Calculated properties

[binary-encounter-Bethe (BEB) theory on G0W0 levels//ωB97X-D3(BJ)] gaseous TaH2F2, name: difluorodihydridotantalum (remark: not checked against measurements): total electron-impact ionization cross section at 70 eV = 7.88 Å², total electron-impact ionization cross section at 100 eV = 7.92 Å², total electron-impact ionization cross section at 200 eV = 6.68 Å², total electron-impact ionization cross section at 500 eV = 4.16 Å², total electron-impact ionization cross section at 1000 eV = 2.59 Å²